Formula; System; Theory; Remark; Result
an adlayer of AlCl on Al/Cu-terminated η2-CuAl(001) (axes b < c < a); 1.23 nm² cell; rev-vdW-DF2; at best metastable in rev-vdW-DF2; "work function (9.7 per nm²) 5.06 eV; mean Bader charge per adsorbate (9.7 per nm²) 0.26 e"
the gas-phase oxidative addition CoCp(CO) + HBr → CoHCpBr(CO); -; ωB97X-D3(BJ); a species has a lower, rearranged form; Hirshfeld charge on the Co in the product 0.04 e
a single Ta adatom at a close-packed step of Rh(100); -; transition-state theory on r2SCAN+rVV10 with PBEsol's prefactor; "this method missed its lab check on barriers; the program warned about an electronic state; the slab's magnetism may be an artefact"; "rate per path of hopping along the step's foot (25 °C) 0.0017 s⁻¹; rate per path of hopping along the step's foot (100 °C) 2.1 s⁻¹; rate per path of hopping along the step's foot (250 °C) 6600 s⁻¹; rate per path of hopping along the step's foot (400 °C) 580000 s⁻¹"
Cr solute at the (10-11)[1-210] symmetrical tilt grain boundary in hcp Ru; one solute atom per 0.66 nm²; DFT-PBEsol; only its sign in r2SCAN was checked against measurements; Rice-Wang change in the work of separation per solute atom (negative if embrittling) (solute at its most stable site on either fracture surface) 0.51 eV